Calculated properties

When a pair of neutral Mo and La atoms in vacuum (lowest electronic state found, relative to the separate atoms) is calculated with scalar-relativistic MP2 (remark: not checked against measurements), the V(r = 0.8 Å) is 642.9 eV, the V(r = 1 Å) is 259.6 eV, the V(r = 1.1 Å) is 163.6 eV, the V(r = 1.2 Å) is 103.9 eV, the V(r = 1.3 Å) is 65.11 eV and the V(r = 1.4 Å) is 39.19 eV.

When the aqueous oxidation of the Ge-H bond of Ge(SiH3)2F-H (a cluster model of SiGe) by peracetic acid (3 further explicit waters, etchant at 1 mol/L, multistep oxidation) is calculated with ωB97M-V/C-PCM//B3LYP-D4 (remark: this method missed its lab check; B3LYP-D4 and ωB97M-V disagree, so the saddle may be misplaced; probably too high, as this functional overestimates saddles with a long O-O bond; ωB97M-V's barriers for Ge and SiGe are far above those from measured etch rates), the ΔG‡ at 25 °C (maximum rise in G from the reactants or any prior minimum) is 130.8 kJ/mol and the log10(k_Eyring/s⁻¹) per bond at 25 °C with 1 mol/L etchant is -10.1.

When an O atom (bonded to 2 In, 1 Ga and 1 Zn; 3.29 Å from the defect) at interstitial H (charge -1; as a hydroxyl; nearest metals Ga at 2.2 Å, Zn at 2.4 Å, In at 2.7 Å, Ga at 2.8 Å and Zn at 2.9 Å) in InGaZnO4 in a low-density amorphous state at 5.53 g/cm³ is calculated with r2SCAN (remark: such values missed their lab check; a learned potential made the glass; metals trap two of the electrons, and in HSE06 such forms are almost never as stable as charge +1; includes a lasting rearrangement of the glass), the C_Q(¹⁷O) is -0.83 MHz and the EFG asymmetry parameter η is 0.87.

We ran r2SCAN molecular dynamics on one impact of a neutral 35 eV Ar atom on bare Cu(111) (incident along the normal, on a line that passes 0.71 Å from Cu at the top and 1.90 Å from Cu at the top, slab at 0 K) (remark: not checked against measurements; one trajectory, not a mean) and found that its E_kin(reflected Ar) is 5.84 eV, its E_out/Ein for reflected Ar is 16.7 %, its θf (scattered Ar, from normal) is 26 degrees and its Ar scattering angle on reflection (0 = undeflected) is 154 degrees.

When a Si atom (in H4NSi3; bonded to H and N, and to O and 2 Ru of the surface; one of 2 alike) of reacted trisilylamine (split into H4NSi3 (on O and Ru) and 5 × H (on Ru)) on O(2×2)/Ru(0001) surface with hcp-site O at 1/4 ML coverage (coverage 0.99 per nm²) is calculated with r2SCAN ΔSCF on r2SCAN+rVV10 geometries (remark: its lab check passed, but had no case like this; other products may be lower), the Si 2p3/2 core-level binding energy (CLBE, Fermi-level reference, aligned to one measured peak) is 100.98 eV.

We ran harmonic transition-state theory on optB88-vdW//rev-vdW-DF2 on the reaction CH2CHCH2* → CH2CH* + CH2* on Co/Si-terminated CoSi(100) (remark: the same calculation in rev-vdW-DF2 missed its lab check on barriers; the barrier may be too low, as DFT didn't follow the whole path) and found that its log10 of the rate constant of the forward reaction in s⁻¹ at 200 °C is 1.2, its log10 of the rate constant of the forward reaction in s⁻¹ at 300 °C is 3.3, its log10 of the rate constant of the forward reaction in s⁻¹ at 400 °C is 4.8 and its log10 kb (s⁻¹ per site, unit coverages) at 300 °C is 6.2.

We ran r2SCAN+rVV10 on perovskite CaTiO3 with 3 Y for Ca and 3 Al for Ti in 8 formula units (one quasi-random cell, stress-free) (remark: not checked against measurements; the perovskite cell's tilts and polarity may come from its cation order) and found that its ΔEf w.r.t. 0.625 CaTiO3 + 0.375 YAlO3 (both perovskite) is 52.9 meV per formula unit.

When Na_W defect in a free-standing 2H-WSe2 monolayer is calculated with r2SCAN+rVV10 + spin-orbit coupling (remark: such values missed their lab check), the ε(0/+1) − Ev is -0.23 eV, the Ec − ε(0/+1) is 1.64 eV, the position of the +1/0 defect transition level relative to E_vac is -5.31 eV, the ε(-1/0) − Ev is 0.65 eV, the Ec − ε(-1/0) is 0.76 eV and the position of the 0/-1 defect transition level relative to E_vac is -4.44 eV.

When a Hf_Mo center in 3R-MoS2 is calculated with HSE06 (remark: a further charge may be stable), the highest thermodynamically stable charge state is 0.00 e and the lowest stable charge state q is -2 e.

When TS2 for Si–O cleavage in Si(OH)3-OSi(OH)F2 (SiO2 cluster model) by F⁻ in water (3 further explicit waters, etchant at 1 mol/L, associative path; at this point: Si-O breaks) is calculated with B3LYP-D4/C-PCM, the internuclear distance of the scissile Si–O bond to the leaving group is 2.309 Å and the imag. freq. (abs. value) is 128 cm-1.

We ran HSE06 (relaxed in HSE06) on a single N-for-O substitution in an amorphous oxide with cation composition In:Ga:Zn = 2:2:1 (at an O site originally bonded to Ga at 1.79 Å, In at 2.10 Å, In at 2.12 Å) (remark: a learned potential made the glass; not checked against measurements, and a related check on crystals missed; one site in one model) and found that its Ec − ε(0/+1) is 1.72 eV, its Ec − ε(-1/0) is 0.55 eV, its ε(-1/+1) − Ev is 1.66 eV, its ε(0/+1) − Ev is 1.07 eV and its ε(-1/0) − Ev is 2.24 eV.

We ran r2SCAN+rVV10 on a surface Zr atom (bonded to 7 O; 2.0 Å below the surface's top heavy atom; one of 6 alike) of hydroxylated m-ZrO2(-111) at a bridging OH coverage of 4.5 nm⁻² and found that its minimum bond distance r_min(Zr–O) is 2.05 Å and its longest Zr–O bond is 2.25 Å.